Simulation summary

## (As4SeS2)(As4S3)2 in P-1
r²SCAN+D4 results
atomic volume: 27 Å³/atom